{"formula": "amorphous HfO2 surface bearing 6.7 OH groups per nm²", "case": "reaction O-H* + GaMe3 → O-GaMe2* + CH4 (GaMe3 = trimethylgallium) at a full inhibitor layer of butanethiol (bound by BuSH + OH* → C4H9S* + H2O; 3.3 per nm²), less one molecule per cell,, 10 Pa gas pressure, 1.19 nm² cell", "xc": "transition-state theory on HSE06-D3(BJ)//r²SCAN+rVV10", "remark": "not checked against measurements; one patch of a glass that a learned potential made; with estimated vibrations", "log10 of the net rate per site in s⁻¹, ignoring competing reactions (150 °C)": -1.3, "log10 of the net rate per site in s⁻¹, ignoring competing reactions (250 °C)": -1.4, "log10 of the net rate per site in s⁻¹, ignoring competing reactions (350 °C)": -1.5}
{"formula": "pristine TiN(100)", "case": "reaction RuCpEt(CO)2 → Ru(C5H5)Et(CO)* + CO* (RuCpEt(CO)2 = dicarbonyl(cyclopentadienyl)(ethyl)ruthenium) at a full inhibitor layer of aniline (bound by aniline → C6H6N* + ½ H2; 4.5 per nm²), less one molecule per cell,, 10 Pa gas pressure, 1.78 nm² cell", "xc": "transition-state theory on optB88-vdW//r²SCAN+rVV10", "remark": "not checked against measurements; from a constrained structure, not a true saddle; with estimated vibrations", "log10 of the rate constant of the reaction from the adsorbed state in s⁻¹ (250 °C)": -7.8}
{"formula": "amorphous SiO2 with 4.1 OH per nm²", "case": "reaction O-[C10H23Si]* + MoO2Cl2 → O-MoOCl2(O[C10H23Si])* at a full inhibitor layer of (dimethylamino)dimethyl(octyl)silane (bound by SiMe2(nOct)(NMe2) + H* → SiC10H23* + C2H7N; 2.8 per nm²), 1.45 nm² cell", "xc": "r²SCAN+rVV10", "remark": "not checked against measurements; an unconfirmed saddle; one patch of a glass that a learned potential made; the slab has a lower form", "transition-state energy (relative to the separated reactants) [eV]": 1.34, "activation barrier (from the adsorbed state) [eV]": 2.01}